Relaxed structures from a DFT study of Ga on Si's site near the interface of Si3N4 on the polar faces of Al0.25Ga0.75N

They can include metastable forms and reference structures, such as a clean host or a free molecule. Learned potentials proposed many of the starting structures, and made any amorphous part.

A periodic cell (Al20Ga56H21N146Si49, charge +1), relaxed in r2SCAN:
292
Lattice="11.4786 0 0 -0.4415 11.4701 0 -0.3003 -0.2072 23.7841" pbc="T T T"
H 7.499 10.212 0.02
N 10.27 1.19 0.417
N 9.237 4.405 0.626
N 0.069 6.628 0.553
N 7.039 1.948 0.747
N 6.152 5.009 0.773
N 2.158 8.868 0.845
N 10.597 9.671 0.838
N 4.329 11.05 0.775
N 1.677 0.398 0.942
N 3.922 2.688 0.862
N 3.133 5.761 0.905
N 8.343 7.36 0.934
N 5.276 8.02 0.907
N 7.522 10.391 1.012
Ga 8.746 2.535 1.229
N 0.85 3.483 1.151
Ga 6.574 0.241 1.397
Al 0.482 1.653 1.444
Ga 5.755 3.167 1.414
Ga 10.999 4.848 1.428
Al 4.796 6.245 1.44
Ga 1.836 7.016 1.386
Ga 10.173 7.844 1.374
Al 0.887 10.167 1.428
Al 9.282 10.923 1.379
Ga 3.406 0.876 1.455
Ga 7.885 5.556 1.457
Ga 3.934 9.305 1.503
Ga 2.689 4.07 1.564
Ga 7.011 8.603 1.557
N 8.836 2.505 3.228
N 6.564 0.187 3.348
N 0.391 1.705 3.332
N 10.987 4.842 3.345
N 10.136 7.835 3.316
N 0.898 10.057 3.332
N 9.263 10.927 3.26
N 3.524 0.937 3.397
N 5.714 3.299 3.362
N 7.862 5.532 3.371
N 4.852 6.309 3.365
N 1.774 7.086 3.376
N 3.929 9.301 3.424
N 2.647 4.045 3.483
N 6.977 8.595 3.459
Ga 7.039 1.989 3.936
Ga 1.728 0.414 3.966
Ga 10.124 1.23 3.975
Ga 3.959 2.726 4.025
Ga 0.843 3.503 3.974
Ga 9.235 4.276 3.972
Al 6.12 5.041 3.979
Al 3.083 5.82 3.974
Ga 0.002 6.596 4.015
Ga 8.363 7.329 3.993
Al 5.244 8.058 4.02
Al 2.171 8.834 4.006
Ga 10.589 9.636 3.959
Ga 7.478 10.415 3.982
Ga 4.381 11.125 4.037
N 1.723 0.445 5.92
N 10.115 1.219 5.913
N 7.016 1.943 5.9
N 0.8 3.533 5.929
N 9.272 4.286 5.912
N 6.129 5.032 5.86
N 3.024 5.84 5.88
N 8.358 7.35 5.921
N 5.213 8.116 5.895
N 2.186 8.841 5.903
N 10.561 9.644 5.897
N 7.444 10.445 5.924
N 3.928 2.733 5.954
N -0.005 6.551 5.957
N 4.397 11.116 5.985
Al 6.57 0.202 6.541
Ga 8.781 2.49 6.532
Ga 5.7 3.249 6.547
Ga 2.594 4.038 6.535
Al 11.007 4.791 6.532
Ga 7.894 5.547 6.507
Ga 4.801 6.31 6.535
Al 1.743 7.089 6.513
Ga 10.135 7.864 6.545
Ga 6.995 8.633 6.512
Al 3.916 9.354 6.529
Ga 3.483 0.949 6.584
Ga 0.409 1.729 6.573
Ga 0.857 10.132 6.572
Ga 9.23 10.906 6.557
N 6.548 0.212 8.439
N 11.005 4.785 8.424
N 7.838 5.55 8.437
N 1.738 7.093 8.394
N 3.933 9.324 8.415
N 3.437 0.995 8.538
N 0.43 1.694 8.539
N 8.768 2.497 8.466
N 5.647 3.279 8.498
N 2.624 4 8.493
N 4.841 6.31 8.485
N 10.117 7.907 8.48
N 6.954 8.622 8.45
N 0.86 10.187 8.536
N 9.223 10.91 8.501
Ga 9.211 4.309 9.033
Ga -0.029 6.598 9.032
Ga 8.323 7.358 9.016
Al 5.23 8.086 9.034
Ga 10.099 1.231 9.118
Ga 6.99 1.992 9.103
Al 3.912 2.752 9.111
Ga 0.853 3.512 9.141
Al 6.118 5.028 9.058
Ga 3.032 5.809 9.096
Ga 2.167 8.853 9.123
Ga 7.437 10.404 9.088
Ga 4.321 11.127 9.072
Al 1.731 0.45 9.181
Ga 10.57 9.69 9.197
N 6.128 5.002 10.947
N 8.339 7.388 10.921
N 5.205 8.087 10.917
N 3.906 2.766 11.009
N 9.194 4.316 10.951
N 2.964 5.841 11.04
N -0.018 6.644 10.95
N 7.429 10.413 11.045
N 4.261 11.048 11.008
N 1.693 0.458 11.107
N 10.069 1.297 11.059
N 7.037 1.98 11.069
N 0.817 3.495 11.138
N 2.179 8.806 11.085
N 10.559 9.76 11.209
Ga 10.965 4.869 11.523
Ga 6.463 0.167 11.589
Al 8.784 2.582 11.574
Ga 5.672 3.234 11.639
Ga 7.858 5.626 11.572
Ga 4.782 6.272 11.556
Ga 10.095 7.906 11.591
Ga 6.975 8.6 11.557
Al 3.926 9.268 11.61
Ga 3.483 0.972 11.713
Al 0.351 1.707 11.658
Al 1.668 7.07 11.674
Ga 2.602 4.058 11.78
Ga 9.127 11.027 11.756
Ga 0.941 10.119 11.864
H 0.215 1.506 13.235
H 3.759 1.15 13.3
N 6.064 0.002 13.413
N 8.919 2.958 13.377
N 10.772 5.217 13.445
N 6.951 8.294 13.443
N 8.054 5.789 13.485
N 4.99 6.113 13.455
N 1.377 7.159 13.543
N 9.973 7.837 13.482
N 4.04 8.696 13.558
N 5.555 3.154 13.731
N 2.934 4.28 13.655
N 8.992 0.006 13.794
N 1.566 9.841 13.809
H -0.036 4.553 13.864
Si 9.122 4.581 13.916
H 4.246 9.632 13.948
H 6.525 3.399 13.96
Si 8.373 7.434 13.983
Si 5.467 7.622 14.038
Si -0.235 6.858 14.095
Si 4.534 4.663 14.212
H 0.419 2.666 14.252
Si 2.365 8.35 14.307
H 9.291 10.985 14.346
Si 5.561 1.345 14.424
Si 8.799 1.732 14.55
Si 6.926 11.195 14.474
N 0.525 3.39 14.977
N 7.223 1.394 15.128
Si 2.144 3.902 15.106
Si 0.891 10.623 15.092
N 1.517 0.826 15.36
N 10.66 10.676 15.505
N 9.169 4.337 15.584
N 10.064 1.848 15.742
N 3.337 2.754 15.717
N 8.435 7.896 15.682
N 4.623 0.469 15.764
N -0.412 6.821 15.849
N 5.659 7.657 15.755
N 6.548 10.189 15.775
N 4.674 4.852 15.95
Si 10.582 3.467 15.984
N 2.772 8.055 16.004
Si -0.113 0.843 16.079
Si 3.004 1.19 16.146
H 9.026 5.139 16.183
N 1.91 5.261 16.231
Si 7.002 8.607 16.271
Si 9.773 7.629 16.705
Si 4.337 7.932 16.742
N 1.266 10.054 16.746
Si 4.504 3.362 16.841
Si 5.231 10.872 16.763
H 6.403 2.102 16.926
Si 3.396 5.4 17.044
Si 0.463 5.774 16.975
Si -0.385 10.237 17.12
N 11.04 4.213 17.427
Si 2.48 9.175 17.439
N 4.216 9.578 17.386
N 5.66 2.382 17.575
H 6.745 6.102 17.675
N -0.168 0.365 17.827
N 2.577 1.357 17.8
N 10.261 8.968 17.758
N 9.345 6.483 17.893
N 6.814 0.132 18.014
N 3.992 6.706 17.954
N 7.062 8.785 17.986
N 3.449 4.018 18.063
H 2.035 0.611 18.206
N 0.57 6.793 18.409
Si 7.881 6.034 18.606
Si 7.331 10.379 18.712
Si 2.647 2.735 18.807
Si 9.983 3.926 18.818
Si 5.886 1.291 18.987
N 9.619 2.245 19.023
N 8.294 4.458 19.122
Si 10.329 0.715 19.197
Si 10.51 6.578 19.16
N 2.076 8.863 19.184
H 8.641 2.2 19.297
N 8.944 10.724 19.357
Si 6.451 8.134 19.532
Si 10.082 9.348 19.452
Si 4.224 6.268 19.664
N 4.945 -0.063 19.792
N 1.236 3.014 19.827
N 10.834 5.038 19.816
Si 1.557 7.288 19.782
N 3.804 2.32 19.991
N 5.399 4.919 20.016
N 2.468 5.844 20.142
N 7.472 6.895 20.077
N 9.868 7.834 20.128
N 4.848 7.918 20.105
N 6.591 9.758 20.141
N 6.418 2.498 20.206
Si 7.101 4.091 20.272
N 2.129 0.339 20.392
Si 0.982 4.656 20.351
N -0.054 9.941 20.405
Si 1.699 10.086 20.421
Si 4.908 3.376 20.611
Si 4.717 9.72 20.628
Si 3.777 0.754 20.667
Si 1.168 1.633 20.981
H -0.404 10.717 20.964
N 10.968 0.98 21.148
Si 8.653 7.472 21.279
N 0.69 7.427 21.436
H 0.177 8.312 21.398
N 3.091 9.87 21.525
Si 7.146 10.04 21.755
N 7.441 4.371 21.999
N 0.335 4.812 22.036
N 8.319 0.164 22.073
N 10.546 3.825 22.205
N 8.168 8.793 22.18
N 5.472 10.057 22.247
N 4.199 0.916 22.324
N 4.624 3.63 22.288
N 9.494 6.28 22.261
N 1.933 2.286 22.356
H 5.541 6.139 22.409
H 7.62 0.756 22.547
Si 9.865 0.767 22.453
Si -0.246 6.388 22.524
Si 9.041 4.643 22.657
Si 5.851 4.749 22.804
Si 4.038 10.786 22.809
Si 3.578 2.383 22.921
Ga 0.646 3.3 23.13
H 1.933 8.644 23.607
H 10.236 9.422 23.6
H 8.002 7.302 23.707
H 5.011 7.887 23.672

A periodic cell (Al20Ga56H21N146Si49, net moment 1 μB), relaxed in r2SCAN:
292
Lattice="11.4786 0 0 -0.4415 11.4701 0 -0.3003 -0.2072 23.7841" pbc="T T T"
H 7.256 10.352 0.02
N 10.19 1.208 0.475
N 0.034 6.635 0.535
N 9.164 4.427 0.689
N 6.988 1.994 0.793
N 3.846 2.713 0.84
N 6.072 5.044 0.767
N 2.12 8.9 0.832
N 10.555 9.688 0.814
N 4.301 11.079 0.777
N 8.293 7.381 0.917
N 5.233 8.047 0.912
N 1.633 0.432 0.999
N 0.733 3.503 0.984
N 3.086 5.796 0.988
N 7.46 10.434 1.005
Ga 8.746 2.51 1.225
Ga 10.131 7.856 1.321
Al 9.241 10.982 1.307
Ga 6.536 0.293 1.427
Ga 3.386 0.908 1.449
Al 0.369 1.704 1.39
Ga 5.69 3.203 1.401
Ga 10.948 4.872 1.412
Ga 7.826 5.582 1.445
Ga 1.763 7.052 1.375
Al 0.827 10.169 1.411
Ga 2.545 4.065 1.46
Al 4.766 6.276 1.458
Ga 6.98 8.643 1.537
Ga 3.896 9.334 1.497
N 9.22 10.939 3.23
N 0.353 1.732 3.305
N 8.79 2.519 3.253
N 10.95 4.858 3.335
N 10.098 7.849 3.287
N 0.859 10.08 3.317
N 6.522 0.212 3.374
N 3.485 0.955 3.391
N 5.66 3.327 3.362
N 2.579 4.06 3.418
N 7.814 5.554 3.37
N 4.815 6.334 3.375
N 1.731 7.114 3.37
N 6.941 8.618 3.448
N 3.891 9.324 3.421
Ga 1.682 0.443 3.942
Ga 6.999 2.021 3.93
Al 3.036 5.829 3.932
Ga 10.537 9.653 3.926
Ga 10.083 1.24 3.952
Ga 3.903 2.759 3.994
Ga 0.796 3.52 3.958
Ga 9.193 4.291 3.955
Al 6.082 5.06 3.978
Ga -0.043 6.614 3.997
Ga 8.327 7.348 3.973
Al 5.212 8.084 4.014
Al 2.135 8.858 3.996
Ga 7.45 10.437 3.967
Ga 4.344 11.145 4.038
N 1.694 0.458 5.906
N 10.091 1.228 5.903
N 6.985 1.96 5.904
N 3.893 2.75 5.935
N 0.772 3.544 5.921
N 9.246 4.302 5.907
N 6.101 5.047 5.862
N 2.995 5.847 5.855
N -0.032 6.564 5.948
N 8.333 7.364 5.911
N 5.188 8.131 5.894
N 2.161 8.854 5.897
N 10.535 9.655 5.879
N 7.42 10.457 5.921
N 4.367 11.13 5.988
Al 6.547 0.216 6.533
Ga 8.757 2.502 6.518
Ga 5.668 3.261 6.536
Ga 2.565 4.051 6.524
Al 10.979 4.803 6.52
Ga 7.87 5.561 6.499
Ga 4.771 6.322 6.522
Al 1.718 7.098 6.497
Ga 10.11 7.877 6.533
Ga 6.975 8.646 6.504
Al 3.891 9.367 6.526
Ga 9.208 10.916 6.545
Ga 3.454 0.964 6.571
Ga 0.381 1.74 6.56
Ga 0.828 10.143 6.556
N 6.537 0.216 8.437
N 10.992 4.791 8.418
N 7.826 5.555 8.435
N 1.727 7.097 8.385
N 6.945 8.627 8.449
N 3.922 9.33 8.415
N 3.423 1.002 8.532
N 0.417 1.701 8.532
N 8.757 2.503 8.459
N 5.631 3.285 8.495
N 2.611 4.006 8.486
N 4.827 6.316 8.48
N 10.106 7.912 8.474
N 0.846 10.191 8.527
N 9.212 10.914 8.496
Ga 9.199 4.313 9.03
Ga -0.039 6.603 9.027
Ga 8.315 7.361 9.016
Al 5.222 8.091 9.031
Ga 10.088 1.236 9.112
Ga 6.981 1.999 9.095
Al 3.899 2.757 9.106
Ga 0.841 3.517 9.134
Al 6.107 5.033 9.053
Ga 3.021 5.814 9.092
Ga 2.154 8.857 9.116
Ga 7.428 10.409 9.086
Ga 4.31 11.135 9.069
Al 1.717 0.454 9.172
Ga 10.559 9.693 9.194
N 6.131 5.001 10.947
N -0.015 6.642 10.95
N 8.346 7.381 10.924
N 5.213 8.087 10.917
N 3.904 2.764 11.006
N 9.196 4.314 10.953
N 2.967 5.84 11.04
N 7.433 10.412 11.047
N 4.265 11.049 11.009
N 1.687 0.453 11.096
N 10.07 1.296 11.056
N 7.041 1.981 11.066
N 0.821 3.495 11.135
N 2.182 8.805 11.082
N 10.56 9.754 11.211
Ga 10.969 4.867 11.528
Ga 6.467 0.168 11.592
Al 8.789 2.58 11.58
Ga 5.672 3.229 11.631
Ga 7.864 5.621 11.585
Ga 4.786 6.274 11.557
Ga 10.101 7.9 11.603
Ga 6.987 8.597 11.563
Al 3.93 9.268 11.608
Ga 3.476 0.967 11.716
Al 0.353 1.707 11.656
Al 1.671 7.07 11.676
Ga 2.607 4.056 11.782
Ga 9.133 11.025 11.759
Ga 0.945 10.116 11.869
H 0.23 1.514 13.234
H 3.708 1.12 13.29
N 6.102 0.015 13.424
N 8.947 2.947 13.386
N 6.985 8.285 13.449
N 10.796 5.201 13.453
N 8.077 5.771 13.501
N 5.01 6.113 13.454
N 1.4 7.147 13.549
N 9.997 7.817 13.495
N 4.063 8.695 13.555
N 5.584 3.143 13.732
N 2.962 4.275 13.662
N 9.032 -0.004 13.801
N 1.577 9.828 13.811
H 6.558 3.396 13.94
H -0.014 4.534 13.873
Si 9.152 4.566 13.938
Si 8.4 7.416 14.008
Si 5.494 7.624 14.043
H 4.264 9.629 13.951
Si -0.21 6.84 14.117
Si 4.568 4.659 14.216
H 0.452 2.656 14.296
Si 2.388 8.342 14.316
H 9.332 10.972 14.354
Si 5.626 1.348 14.455
Si 6.967 11.184 14.485
Si 8.852 1.722 14.564
N 0.556 3.395 15.004
N 7.275 1.387 15.147
Si 2.174 3.909 15.127
Si 0.901 10.604 15.105
N 1.535 0.807 15.367
N 10.676 10.651 15.527
N 9.208 4.321 15.606
N 3.371 2.751 15.713
N 8.47 7.858 15.714
N 4.67 0.479 15.771
N 10.106 1.838 15.765
N 5.697 7.661 15.751
N 6.597 10.184 15.79
N 4.72 4.841 15.944
N -0.378 6.791 15.868
Si 10.622 3.459 16.033
N 2.813 8.047 16.002
Si -0.091 0.81 16.134
Si 3.031 1.182 16.134
H 9.047 5.114 16.213
N 1.957 5.261 16.249
Si 7.043 8.595 16.296
Si 4.378 7.935 16.743
N 1.289 10.021 16.743
Si 4.554 3.353 16.841
Si 9.811 7.584 16.75
Si 5.279 10.875 16.785
H 6.451 2.086 16.943
Si 0.503 5.754 17.009
Si 3.451 5.401 17.055
Si -0.361 10.2 17.148
Si 2.515 9.169 17.447
N 4.249 9.583 17.374
N 11.082 4.209 17.473
N 5.713 2.382 17.587
H 6.824 6.04 17.684
N 2.594 1.356 17.779
N 10.302 8.918 17.788
N -0.132 0.318 17.857
N 9.409 6.432 17.942
N 4.07 6.707 17.944
N 6.851 0.132 18.04
N 7.09 8.776 18.006
N 3.501 4.007 18.052
H 2.023 0.625 18.178
N 0.61 6.754 18.44
H 8.748 2.134 18.504
Si 7.938 5.99 18.646
Si 7.375 10.371 18.742
Si 2.697 2.724 18.798
Si 10.063 3.884 18.918
Si 5.9 1.293 19.028
N 9.653 2.204 18.962
N 8.363 4.434 19.212
Si 10.578 6.509 19.231
N 2.12 8.85 19.18
Si 10.377 0.691 19.276
N 8.987 10.679 19.354
Si 10.111 9.299 19.491
Si 6.511 8.125 19.564
Si 4.279 6.282 19.668
N 4.999 -0.094 19.819
Si 1.611 7.276 19.792
N 3.893 2.26 19.922
N 1.356 3.026 19.861
N 10.954 4.97 19.927
N 5.419 4.904 20.012
N 2.581 5.877 20.112
N 7.504 6.862 20.094
N 4.902 7.923 20.116
N 9.899 7.773 20.168
N 6.654 9.744 20.178
N 2.168 0.305 20.337
N 6.428 2.486 20.254
Si 7.108 4.069 20.308
N -0.023 9.899 20.435
Si 1.728 10.057 20.423
Si 1.159 4.664 20.483
Si 4.909 3.366 20.616
Si 3.799 0.719 20.653
Si 4.79 9.717 20.659
Si 1.162 1.572 20.927
N 11.002 0.948 21
H -0.382 10.715 20.95
Si 8.702 7.359 21.327
N 0.702 7.402 21.402
H 0.165 8.266 21.356
N 3.138 9.864 21.536
Si 7.262 10.061 21.782
N 8.348 0.244 22.001
N 7.281 4.407 22.043
H 7.526 0.82 22.217
N 0.84 4.896 22.155
N 9.546 6.019 22.209
N 8.213 8.724 22.191
N 4.148 0.931 22.322
Si 9.742 1.277 22.336
N 9.845 3.007 22.282
N 4.491 3.645 22.262
N 5.534 10.097 22.273
N 1.772 2.183 22.398
H 5.341 6.166 22.411
Si -0.15 6.24 22.482
Si 8.891 4.407 22.685
Si 5.711 4.788 22.793
Si 4.067 10.808 22.808
Si 3.449 2.382 22.899
Ga 0.284 3.299 22.888
H 1.899 8.666 23.594
H 10.194 9.452 23.574
H 7.939 7.336 23.688
H 4.964 7.901 23.675

A periodic cell (Al20Ga56H21N146Si49, charge -1), relaxed in HSE06:
292
Lattice="11.4786 0 0 -0.4415 11.4701 0 -0.3003 -0.2072 23.7841" pbc="T T T"
H 7.287 10.343 0.024
N 10.186 1.203 0.476
N 0.029 6.628 0.529
N 9.162 4.422 0.686
N 6.988 1.988 0.823
N 3.843 2.704 0.836
N 6.071 5.036 0.767
N 10.553 9.68 0.838
N 4.301 11.068 0.77
N 8.294 7.376 0.923
N 5.233 8.039 0.927
N 2.113 8.893 0.855
N 1.625 0.408 0.997
N 0.736 3.492 0.986
N 3.09 5.792 1.008
N 7.464 10.426 1.012
Ga 8.751 2.502 1.223
Ga 10.135 7.848 1.326
Al 9.246 10.979 1.318
Ga 6.531 0.281 1.423
Ga 3.356 0.893 1.435
Al 0.392 1.678 1.387
Ga 5.678 3.196 1.398
Ga 10.953 4.861 1.404
Ga 7.822 5.575 1.442
Ga 1.77 7.037 1.371
Al 0.829 10.181 1.437
Ga 2.55 4.068 1.46
Al 4.752 6.265 1.468
Ga 6.979 8.635 1.542
Ga 3.889 9.327 1.5
N 9.218 10.933 3.243
N 0.346 1.732 3.313
N 8.788 2.514 3.258
N 10.947 4.854 3.333
N 10.092 7.84 3.296
N 0.853 10.063 3.345
N 6.52 0.202 3.377
N 3.49 0.949 3.391
N 5.656 3.322 3.365
N 2.576 4.045 3.426
N 7.814 5.547 3.372
N 4.822 6.329 3.389
N 1.722 7.108 3.38
N 3.889 9.318 3.428
N 6.94 8.613 3.455
Ga 1.682 0.437 3.918
Ga 6.996 2.014 3.918
Al 3.033 5.821 3.909
Ga 10.536 9.643 3.931
Ga 10.084 1.238 3.951
Ga 3.899 2.751 3.991
Ga 0.793 3.515 3.952
Ga 9.193 4.285 3.951
Al 6.081 5.054 3.979
Ga -0.044 6.606 3.997
Ga 8.323 7.339 3.974
Al 5.209 8.077 4.016
Al 2.132 8.844 4.001
Ga 7.446 10.433 3.968
Ga 4.339 11.14 4.036
N 2.993 5.841 5.85
N 1.692 0.454 5.9
N 10.087 1.222 5.907
N 6.982 1.954 5.902
N 3.891 2.744 5.938
N 0.767 3.54 5.923
N 9.242 4.297 5.909
N 6.101 5.04 5.866
N 8.329 7.358 5.916
N 5.187 8.127 5.898
N 2.16 8.847 5.905
N 10.528 9.648 5.887
N 7.417 10.451 5.925
N -0.038 6.558 5.952
N 4.364 11.125 5.99
Al 6.543 0.211 6.529
Ga 8.754 2.496 6.513
Ga 5.664 3.253 6.531
Ga 2.562 4.047 6.512
Al 10.977 4.797 6.519
Ga 7.867 5.555 6.497
Ga 4.766 6.316 6.511
Al 1.717 7.089 6.489
Ga 10.107 7.87 6.533
Ga 6.971 8.641 6.503
Al 3.89 9.361 6.523
Ga 0.826 10.142 6.546
Ga 9.204 10.912 6.545
Ga 3.448 0.959 6.563
Ga 0.38 1.734 6.55
N 6.533 0.213 8.436
N 10.987 4.787 8.419
N 7.822 5.551 8.435
N 1.723 7.091 8.382
N 6.942 8.623 8.45
N 3.919 9.325 8.415
N 3.42 0.996 8.528
N 0.413 1.696 8.527
N 8.752 2.499 8.457
N 5.628 3.281 8.492
N 2.607 4.004 8.48
N 4.823 6.312 8.475
N 10.101 7.907 8.477
N 0.841 10.185 8.521
N 9.207 10.91 8.498
Ga 9.195 4.308 9.025
Al 6.102 5.03 9.048
Ga -0.043 6.599 9.021
Ga 8.309 7.356 9.014
Al 5.219 8.086 9.025
Ga 10.084 1.232 9.104
Ga 6.976 1.996 9.09
Al 3.893 2.755 9.099
Ga 0.84 3.512 9.124
Ga 3.018 5.81 9.086
Ga 2.15 8.853 9.106
Ga 7.422 10.406 9.084
Ga 4.307 11.13 9.063
Al 1.713 0.449 9.163
Ga 10.555 9.69 9.19
N 9.193 4.312 10.949
N 6.125 4.997 10.943
N -0.021 6.639 10.945
N 8.339 7.377 10.922
N 5.209 8.082 10.913
N 10.064 1.293 11.049
N 3.899 2.762 10.999
N 2.962 5.839 11.034
N 7.427 10.409 11.048
N 4.263 11.044 11.004
N 1.682 0.447 11.084
N 7.035 1.979 11.06
N 0.817 3.494 11.123
N 2.175 8.803 11.073
N 10.553 9.752 11.209
Ga 10.966 4.862 11.522
Ga 6.462 0.167 11.593
Al 0.351 1.705 11.64
Al 8.784 2.577 11.572
Ga 5.665 3.225 11.626
Ga 7.858 5.617 11.58
Ga 4.779 6.269 11.554
Ga 10.095 7.896 11.599
Ga 6.981 8.593 11.56
Al 3.923 9.261 11.597
Ga 3.469 0.962 11.702
Al 1.666 7.069 11.671
Ga 2.602 4.055 11.778
Ga 9.128 11.025 11.754
Ga 0.94 10.114 11.864
H 0.235 1.505 13.217
H 3.685 1.113 13.28
N 6.099 0.034 13.426
N 8.944 2.946 13.376
N 10.796 5.197 13.448
N 5.009 6.104 13.449
N 6.977 8.273 13.444
N 8.076 5.765 13.493
N 1.386 7.155 13.541
N 9.985 7.808 13.49
N 4.054 8.688 13.546
N 5.573 3.14 13.728
N 2.949 4.283 13.652
N 9.024 0.005 13.803
N 1.57 9.83 13.806
H 6.543 3.397 13.938
H -0.019 4.532 13.873
Si 9.154 4.564 13.926
H 4.258 9.619 13.941
Si 8.391 7.408 14.005
Si 5.486 7.615 14.036
Si -0.22 6.838 14.111
Si 4.548 4.654 14.212
H 0.458 2.649 14.302
Si 2.378 8.346 14.309
H 9.322 10.985 14.357
Si 5.621 1.361 14.463
Si 6.959 11.2 14.488
Si 8.851 1.729 14.563
N 0.558 3.394 15
N 7.274 1.396 15.148
Si 2.176 3.912 15.122
Si 0.9 10.606 15.103
N 1.534 0.807 15.366
N 10.677 10.658 15.522
N 9.207 4.314 15.591
N 3.374 2.751 15.696
N 5.689 7.665 15.743
N 8.46 7.856 15.708
N 4.668 0.487 15.767
N 10.113 1.841 15.752
N 6.591 10.19 15.785
N 4.699 4.843 15.938
N -0.391 6.788 15.858
Si 10.622 3.461 16.022
N 2.807 8.05 15.994
Si -0.087 0.812 16.132
Si 3.028 1.19 16.134
H 9.044 5.102 16.203
N 1.944 5.261 16.246
Si 7.034 8.599 16.286
Si 9.803 7.583 16.745
Si 4.372 7.938 16.736
N 1.282 10.021 16.736
Si 4.536 3.354 16.836
Si 5.274 10.88 16.783
H 6.436 2.082 16.943
Si 0.487 5.754 17.005
Si 3.437 5.402 17.052
Si -0.367 10.204 17.144
Si 2.509 9.167 17.439
N 4.239 9.585 17.358
N 11.069 4.217 17.46
N 5.694 2.38 17.578
H 6.818 6.052 17.682
N -0.137 0.321 17.849
N 2.585 1.369 17.771
N 10.292 8.921 17.775
N 9.404 6.431 17.935
N 4.061 6.711 17.934
N 6.828 0.138 18.037
N 3.495 4.012 18.05
N 7.078 8.784 17.997
H 2.048 0.626 18.19
N 0.599 6.761 18.426
H 8.707 2.152 18.612
Si 7.933 5.995 18.643
Si 7.361 10.379 18.733
Si 2.695 2.729 18.797
Si 10.059 3.896 18.906
Si 5.865 1.305 19.026
N 9.66 2.215 18.951
N 8.355 4.438 19.206
Si 10.572 6.515 19.227
N 2.116 8.851 19.168
Si 10.378 0.698 19.275
N 8.978 10.688 19.336
Si 10.1 9.306 19.477
Si 6.505 8.129 19.556
Si 4.269 6.286 19.66
N 4.991 -0.096 19.813
N 1.354 3.036 19.846
Si 1.599 7.277 19.78
N 3.908 2.248 19.904
N 10.945 4.977 19.914
N 5.409 4.909 20.017
N 2.572 5.885 20.098
N 7.494 6.862 20.086
N 4.896 7.929 20.101
N 6.425 2.497 20.241
N 9.884 7.782 20.155
N 6.649 9.746 20.169
N 2.163 0.311 20.326
Si 7.096 4.084 20.305
N -0.027 9.908 20.406
Si 1.724 10.062 20.408
Si 1.145 4.668 20.48
Si 4.906 3.364 20.617
Si 3.792 0.711 20.657
Si 4.783 9.722 20.65
Si 1.168 1.587 20.926
H -0.38 10.726 20.92
N 11.005 0.951 20.995
Si 8.693 7.359 21.317
H 0.14 8.257 21.32
N 0.683 7.4 21.375
N 3.136 9.876 21.517
Si 7.255 10.058 21.774
N 8.355 0.235 22.002
N 7.279 4.405 22.039
N 0.832 4.902 22.147
H 7.534 0.818 22.187
N 9.536 6.02 22.201
N 8.196 8.717 22.184
N 4.146 0.929 22.32
Si 9.75 1.273 22.344
N 9.849 3.001 22.292
N 4.492 3.636 22.26
N 5.528 10.097 22.259
N 1.781 2.196 22.38
H 5.337 6.158 22.413
Si -0.16 6.233 22.467
Si 8.892 4.401 22.683
Si 5.706 4.778 22.792
Si 4.062 10.808 22.802
Si 3.433 2.378 22.893
Ga 0.305 3.3 22.888
H 1.878 8.679 23.619
H 10.215 9.459 23.599
H 7.945 7.333 23.696
H 4.961 7.88 23.692
